1. monoclinic Ca2AlF8 in No. 12, [100], [010] shear strain component = +4.5%: SevenNet-0 (machine-learned potential) lowest optical phonon at the zone centre (negative if imaginary) 73.13 cm⁻¹
2. HfV2N in P4/nmm, on the lattice of TiV2N: r²SCAN lowest optical phonon at the zone centre (negative if imaginary) 90.67 cm⁻¹
3. rhombohedral Tl3PS3 in No. 160: r²SCAN lowest optical phonon at the zone centre (negative if imaginary) 24.55 cm⁻¹
4. rhombohedral Ga5P3Sb2 in No. 160, biaxially strained by +3% in the (11-20) plane, cell otherwise fixed: PET-OMat-S (machine-learned potential) lowest optical phonon at the zone centre (negative if imaginary) 37.58 cm⁻¹
5. trigonal CaAu2AgZn2 in No. 164, (0001) plane strained biaxially by -1%: r²SCAN lowest optical phonon at the zone centre (negative if imaginary) 59.48 cm⁻¹
6. rhombohedral Nb3MoS8 in No. 160, biaxially strained by +3% in the (0001) plane, cell otherwise fixed: rVV10 lowest optical phonon at the zone centre (negative if imaginary) 85.56 cm⁻¹
7. InAl2GaAsBi3 in Pm, at 3 GPa: PET-MAD-S 1.6 (machine-learned potential) lowest optical phonon at the zone centre (negative if imaginary) 20.73 cm⁻¹
8. tetragonal LiCu2AsS4 in No. 121: GGA-PBEsol lowest optical phonon at the zone centre (negative if imaginary) 72.87 cm⁻¹
9. defect chalcopyrite MnGa2S4, (001) plane strained biaxially by +3%: HSE lowest optical phonon at the zone centre (negative if imaginary) 106.8 cm⁻¹
10. monoclinic MgCu2Sn2 in No. 12: GGA-PBEsol lowest optical phonon at the zone centre (negative if imaginary) 82.39 cm⁻¹
11. orthorhombic Ga2Al4P3As3 in No. 25: GGA-PBEsol lowest optical phonon at the zone centre (negative if imaginary) 58.41 cm⁻¹
12. monoclinic In3GaP3As in No. 6, (001) plane strained biaxially by -2.25%: r²SCAN lowest optical phonon at the zone centre (negative if imaginary) 55.79 cm⁻¹
13. orthorhombic Ti2Mg in No. 63, with the lattice vectors of Ti2In: GGA-PBEsol lowest optical phonon at the zone centre (negative if imaginary) 47.10 cm⁻¹
14. cubic YLaAl4 in No. 216, with the lattice vectors of YScAl4: PET-OMat-S (machine-learned potential) lowest optical phonon at the zone centre (negative if imaginary) 145.9 cm⁻¹
15. tetragonal ZrCrAu8 in No. 83: r²SCAN lowest optical phonon at the zone centre (negative if imaginary) 53.51 cm⁻¹
16. rhombohedral ScGa2Al2N5 in No. 160, (0001) plane strained biaxially by -1%: GGA-PBEsol lowest optical phonon at the zone centre (negative if imaginary) 56.86 cm⁻¹
17. cubic Mn2RuSn in No. 216, (111) plane strained biaxially by -1%: SevenNet-l3i5 (machine-learned potential) lowest optical phonon at the zone centre (negative if imaginary) 135.6 cm⁻¹
18. trigonal Ti2TaS5Se in No. 156, at 6 gigapascals: rVV10 lowest optical phonon at the zone centre (negative if imaginary) 41.91 cm⁻¹
19. tetragonal BeAg2SnS4 in No. 121: HSE lowest optical phonon at the zone centre (negative if imaginary) 54.43 cm⁻¹
20. trigonal In2GaN3 in No. 164, at 5 gigapascals: GGA-PBEsol lowest optical phonon at the zone centre (negative if imaginary) 113.2 cm⁻¹, mean lattice thermal conductivity at 300 K 5.964 W/(m K), lattice thermal conductivity across the c axis at 300 K 5.672 W/(m K), lattice thermal conductivity along the c axis at 300 K 6.548 W/(m K), mean lattice thermal conductivity at 300 K with a single isotope of each element 5.974 W/(m K)
21. tetragonal LaSbO4 in No. 88: r²SCAN lowest optical phonon at the zone centre (negative if imaginary) 85.08 cm⁻¹, mean electronic relative permittivity 4.036, long-wavelength refractive index (mean over directions) 2.009, birefringence (extraordinary less ordinary index) -0.022
22. rhombohedral V2GaC in No. 160: GGA-PBEsol lowest optical phonon at the zone centre (negative if imaginary) 125.0 cm⁻¹
23. ZnSiF6 in Fm-3m: GGA-PBEsol lowest optical phonon at the zone centre (negative if imaginary) -67.76 cm⁻¹, mean electronic relative permittivity 2.045, long-wavelength refractive index (mean over directions) 1.430, birefringence (extraordinary less ordinary index) 0.000
24. rhombohedral Ba2CdCu in No. 160: GGA-PBEsol lowest optical phonon at the zone centre (negative if imaginary) 48.11 cm⁻¹
25. tetragonal Sr4AsBiO in No. 107, with the lattice vectors of Sr4SbBiO: r²SCAN lowest optical phonon at the zone centre (negative if imaginary) 58.69 cm⁻¹, mean electronic relative permittivity 7.389, long-wavelength refractive index (mean over directions) 2.718
26. hexagonal Zr3C2Si in No. 194: GGA-PBEsol lowest optical phonon at the zone centre (negative if imaginary) 66.82 cm⁻¹, resistivity from phonons at 300 K (in the basal plane) 20.80 μΩ cm, resistivity from phonons at 300 K (along c) 24.78 μΩ cm, electron-phonon coupling constant λ 0.397, electrons' mean free path at 300 K 8.290 nm
27. ZrTa2C3 in Immm: SevenNet-0 (machine-learned potential) lowest optical phonon at the zone centre (negative if imaginary) 79.87 cm⁻¹
28. tetragonal TaMoIr2 in No. 119: GGA-PBEsol lowest optical phonon at the zone centre (negative if imaginary) 109.8 cm⁻¹
29. hexagonal Hf6NiGa2 in No. 189: HSE lowest optical phonon at the zone centre (negative if imaginary) 91.81 cm⁻¹
30. Cs2Li4AsSb in Pmm2: HSE lowest optical phonon at the zone centre (negative if imaginary) 29.66 cm⁻¹
31. rhombohedral ScAlN2 in No. 166, uniaxially strained by -0.8% along [11-20]: r²SCAN lowest optical phonon at the zone centre (negative if imaginary) 219.7 cm⁻¹, mean lattice thermal conductivity at 300 K 28.18 W/(m K), lattice thermal conductivity across the c axis at 300 K 27.77 W/(m K), lattice thermal conductivity along the c axis at 300 K 29.00 W/(m K), mean lattice thermal conductivity at 300 K with a single isotope of each element 28.18 W/(m K)
32. monoclinic In4AlGaP2As4 in No. 8, (001) plane strained biaxially by -0.75%: HSE lowest optical phonon at the zone centre (negative if imaginary) 47.55 cm⁻¹